Computed values

r2SCAN on HSE06 geometries gives a defect pair of platinum on a lattice site and sulfur on a lattice site in silicon-I (charge 0, spin 1, about C3v symmetry, nucleus: Si with 1 Pt at 2.32 Å and 3 Si at 2.34 to 2.36 Å, 2.32 Å from the atom with the most spin, mean of 3 alike) (remark: the ground state is unsure; sensitive to the k-mesh) a N↑ − N↓ in the atom's Voronoi cell of 0.196 electrons.
HISS + one-dimensional multiphonon theory with HSE06 coupling gives a defect pair of oxygen-site fluorine and silicon-site tin in alpha-quartz silicon dioxide [P3$_{2}$21, no. 154] (total magnetic moment 1 μB for q = 0 and 0 μB for q = -1, metastable configuration at q = -1) (remark: it has rearranged away from the named sites; such values missed their lab check badly, and real capture can be far faster) a direct multiphonon-emission cross section for conduction-band electron capture at 300 K, q = 0 of 5.5e-22 cm².
r2SCAN ΔSCF on r2SCAN+rVV10 geometries predicts that a C atom (bonded to H and 2 C; one of 2 alike) of intact adsorbed pyrrole on hydroxyl-covered monoclinic ZrO$_{2}$($\bar{1}$11) with a bridging OH density of 4.5 × 10¹⁴ cm⁻² (adsorbate coverage of 0.75 per nm²) (remark: not checked against measurements) has a core-level C 1s binding-energy shift (relative to C bonded to H and 2 C in gaseous pyrrole) of -0.77 eV, an initial-state part of the C 1s shift (relative to C bonded to H and 2 C in gaseous pyrrole) of 0.45 eV and a final-state (screening) part of the C 1s shift (relative to C bonded to H and 2 C in gaseous pyrrole) of -1.22 eV.
PW6B95-D3(BJ)//ωB97X-D3(BJ) predicts that the gas-phase conversion of Hf(CH$_{3}$O)(NH$_{2}$)$_{3}$ to Hf(NH$_{2}$)$_{4}$ via protonolysis by NH$_{3}$ with release of CH$_{3}$OH (remark: the same calculation in ωB97M-V missed its lab check on activation energies; the saddle lies below the separated products) has a ΔH‡ (298 K, singlet path, vs. separated reactants) of 42.7 kJ mol⁻¹.
RPBE-D3//r2SCAN+rVV10 predicts that Ru(EtCp)2 adsorbed on bare β-Ga2O3(010) (undissociated, 0.73 molecules/nm²) (remark: not checked against measurements; the surface is metastable, as it has a lower form) has a binding energy to the surface (negative if bound) of -1.20 eV.
DFT (r2SCAN) predicts that gallium at an interstitial site in sphalerite (zinc sulphide) (most stable configuration on the diffusion path) (remark: a rival form or path lies close; not checked against measurements) has a lowest principal value of the elastic dipole tensor for q = +3, E$_{F}$ = E$_{VBM}$ (positive = expansive) of 14.8 eV, a median eigenvalue of P$_{ij}$ for q = +3 and E$_{F}$ = E$_{v}$ (positive = lattice expansion) of 14.8 eV and a maximum principal elastic dipole, charge +3, E$_{F}$ − E$_{VBM}$ = 0 (positive for expansion) of 15.1 eV.
DFT-PBEsol predicts that the polar Pca2₁ phase of HfO$_{2}$ with 6.25 cat.% La and compensating vacancies on 1.56% of O sites ((111) layer under equibiaxial strain of -1%, one Hf$_{30}$La$_{2}$O$_{63}$ special quasi-random cell, domain-wall-free switching through Pbcm with oxygen displaced across the cation layers) (remark: the same calculation in r2SCAN+rVV10 missed its lab check; real films switch at far lower fields) has an E$_{c}$,int from the path's maximum slope, forward direction of 17.5 MV/cm and an ideal coercive field from the steepest point of the switching energy profile, backward of 17.2 MV/cm.
hybrid DFT (HSE06) predicts that a germanium vacancy (V_Ge) near the interface of SiO$_{2}$ with (001)-oriented Si$_{0.5}$Ge$_{0.5}$ biaxially strained to match silicon (2.1 Å into the Si$_{0.5}$Ge$_{0.5}$ from interface 1, site bonded to 2 Ge and 2 Si, Fermi level set to the Si$_{0.5}$Ge$_{0.5}$ valence-band maximum, relative to Ge) (remark: one site in one model; the defect moves or rebonds away from this site; its rebonding leaves an atom further out short of a bond; not checked against measurements) has a defect formation energy in charge state -2 of 2.59 eV.
r2SCAN+rVV10 gives CF$_{2}$ adsorbed on fluorinated bixbyite In$_{2}$O$_{3}$(111) with 10.1 F per nm² (undissociated, 0.56 molecules/nm²) (remark: not checked against measurements; electrons probably enter the slab's conduction band, so it's sensitive to the cell and method; a lower structure may have been missed; one of several forms of this termination) a binding energy to the surface (negative if bound) of -1.81 eV.
hybrid DFT (HSE06) predicts that aluminum-site tungsten in ordered Ga$_{0.25}$Al$_{0.75}$P [P$\bar{4}$3m, no. 215] (alloy with ordered site occupancies) (remark: a charge may not be stable) has a highest stable defect charge state of 2 e.
r2SCAN+rVV10 predicts that tungsten disulphide (WS$_{2}$) [P6$_{3}$/mmc, no. 194] (2H polytype, [0001] uniaxial tension, all other stress components zero) has a volume strain ε$_{V}$ in tension at ε = 1% of 0.9 %, a volume strain ε$_{V}$ in tension at ε = 2.5% of 2.4 %, a volume strain ε$_{V}$ in tension at ε = 5% of 4.8 %, a volume strain ε$_{V}$ in tension at ε = 7.5% of 7.2 %, a volume strain ε$_{V}$ in tension at ε = 8.8% of 8.5 % and a volume strain ε$_{V}$ in tension at ε = 10% of 9.7 %.
HISS predicts that a defect pair of oxygen-site carbon and hafnium-site silicon in m-hafnia (on O bonded to 4 Hf at 2.20 Å on average, magnetization 1 μB per cell at charge -1 and 0 μB per cell at charge -2) (remark: one charge is never the lowest (negative U)) has a mass-weighted atomic displacement between the relaxed -1 and -2 charge states of 2.62 amu^½ Å and a maximum atomic displacement between charge states -1 and -2 of 0.13 Å.
HISS gives an O vacancy with extra NH, near the a-SiO$_{2}$/a-InGaZnO$_{4}$ interface (0.7 Å into the a-InGaZnO$_{4}$ from interface 2) (remark: one site in one model; the passivant doesn't stay bonded at the defect; not checked against measurements) a NH-radical binding energy (bound if >0), q = +1 before and after binding of 4.09 eV.
r2SCAN+rVV10 gives the band of the skeletal bend at C bonded to three C and N (mixed with the rock of CH3 bonded to C; the highest in wavenumber of 3 such; one mode per cell) at the reacting site before the step O-SiH2(NHtBu)* + H2O → O-SiH2(OH)* + tBuNH2 (earlier: SiH2(NHtBu)2 binds at O-H and loses NHtBu as tBuNH2) on a-InGaZnO$_{4}$ terminated by OH at an areal density of 6.9 nm⁻² (cell area 1.2 nm²) (remark: not checked against measurements; one small patch, and a learned potential made the glass) an IR intensity per cell with the field normal to the surface of 0.0 km/mol.
rev-vdW-DF2 predicts that a 3-atom Sb cluster on the β-Si$_{3}$N$_{4}$(10$\bar{1}$0) surface terminated by 4.5 NH$_{2}$ and 4.5 NH per nm² (lowest-energy isomer identified, without surface reaction) (remark: the same calculation in r2SCAN+rVV10 missed its lab check; may include a change of the surface itself) has a binding energy of one atom to the rest of the adsorbed cluster, relative to an isolated adatom (positive if bound) of 2.23 eV.
DD-PBE0 on HSE06 geometries gives iron on a lattice site in diamond-cubic germanium (at the measured lattice, charge -2, spin 2, about D2d symmetry, nucleus: Ge with 4 Ge at 2.43 to 2.45 Å, 6.17 Å from the atom with the most spin, mean of 4 alike) (remark: the isotropic part lacks core polarization) an isotropic ⁷³Ge hyperfine constant of -2.45 MHz and an anisotropic ⁷³Ge hyperfine coupling constant b (A∥ = a + 2b) of -0.12 MHz.
r2SCAN+rVV10 predicts that the reaction Hf(NH2)2* + F* + NH3(g) → Hf(NH2)3* + HF(g) at a top Hf atom (originally bonded to 6 F; already out on the surface, 6.3 Å from its lattice site) on fluorinated monoclinic HfO2(-111), with 18.3 F per nm² (in a rebuilt form of the surface, 1.31 nm² cell) (remark: not checked against measurements; the surface has many rebuilt forms, and lower ones may exist; the surface is metastable, as it has a lower form) has a ligand uptake energy (negative = exothermic) of 0.70 eV.
ωB97M-V/SMD//B3LYP-D4 predicts that F⁻-induced Si–O bond scission in the SiO$_{2}$ model cluster Si(OSiH$_{3}$)F$_{2}$-OSiH$_{3}$ in water (without additional explicit water molecules, etchant 1 mol L⁻¹, associative route) (remark: this method missed its lab check; no saddle was found, so a constrained structure stands in for it; with so few waters the separated reactants lie too high, so the etchant seems too reactive) has a ΔE(TS2, Si–O cleavage) relative to separated reactants of -0.1 kJ mol⁻¹.
LAK ΔSCF on r2SCAN geometries gives a Ga atom (with a share of the trapped electrons; neighbours O at 1.80 and 1.90 Å; H at 2.14 Å; nearest metal Zn at 2.35 Å; 1.85 Å from the defect) at an O vacancy holding one H (charge -1; as H on metal; the missing O was bonded to 2 Ga and 1 Zn; nearest metals Ga at 1.8 Å, Ga at 1.8 Å, Zn at 2.4 Å, Zn at 3.0 Å and Zn at 3.3 Å) in a-Ga-Zn-O (cation ratio Ga:Zn = 1:1) (remark: not checked against measurements; a learned potential made the glass; metals trap two of the electrons; without the cell's charged background, about 0.2 eV higher per unit of positive charge) a Ga 2p binding energy relative to the average for gallium in the defect-free film of -0.55 eV.
r2SCAN+rVV10 gives zinc blende ZnO doped with 33.3% Mn on the cation sites (relaxed lattice parameters and positions (zero stress), one Zn$_{32}$Mn$_{16}$O$_{48}$ SQS, no configurational averaging) (remark: an electronic state is unsure) a mean atomic charge of Zn from Bader analysis of 1.27 e, a mean atomic charge of Mn from Bader analysis of 1.42 e and a mean atomic charge of O from Bader analysis of -1.32 e.
RPBE + transition-state theory with a kT/h prefactor predicts that a near-interface Ge dangling bond backed by three Ge, GeO$_{2}$ on Ge(110) (0.9 Å into the Ge from interface 1, total charge 0, reaction: Ge• + H2 → Ge-H + H) (remark: one path at one site in one model; the released atom ends up bonded, not free; may include a change elsewhere in the stack; not checked against measurements) has a lg(k$_{f}$/s⁻¹), ZPE-corrected, at 125 °C of 4.9, a lg(k$_{f}$/s⁻¹), ZPE-corrected, at 400 °C of 8.4, a log10(k$_{reverse}$ [s⁻¹]) at 125 °C, incl. ZPE of 9.8 and a log10(k$_{reverse}$ [s⁻¹]) at 400 °C, incl. ZPE of 11.3.
DFT (r2SCAN) gives a Zn atom (bonded to 3 O and 1 H; to 4 O without the defect; 1.74 Å from the defect) at an O vacancy holding two H (charge +2; as one H on metal and a hydroxyl; the missing O was bonded to 4 Zn; nearest metals Zn at 1.9 Å, Zn at 1.9 Å, Zn at 2.0 Å, Zn at 2.0 Å and Ga at 3.6 Å) in amorphous phase of In-Ga-Zn-O with 5:1:6 cation stoichiometry (remark: not checked against measurements; a learned potential made the glass; without the cell's charged background, about 0.2 eV higher per unit of positive charge; with the core hole its sign may differ) a Zn 1s BE shift (initial state only) vs. mean Zn BE of the defect-free film of 1.02 eV and an initial-state contribution to the Zn 1s binding energy shift, referenced to the same atom with no defect present of 0.96 eV.
HSE06 on r2SCAN geometries gives an O atom (bonded to 2 Ga and 1 Zn; 2.82 Å from the defect) at an O vacancy holding one H (charge +1; as H on metal; the missing O was bonded to 3 Ga; nearest metals Ga at 1.6 Å, Ga at 2.7 Å, Ga at 3.2 Å, Ga at 3.4 Å and Zn at 3.4 Å) in a-Ga-Zn-O (cation ratio Ga:Zn = 2:1) (remark: such values missed their lab check; a learned potential made the glass) a ¹⁷O quadrupolar coupling constant C_Q of 5.11 MHz.
hybrid DFT (HSE06) gives V_O defect in the interface region of SiO$_{2}$ on Ge(001) (0.4 Å into the Ge from interface 2, at a site bonded to 2 Ge) (remark: one site in one model) a total spin magnetisation in charge state -2 of 0.00 Bohr magnetons and a shortest Ge-Ge distance across the vacancy in charge state -2 of 4.16 Å.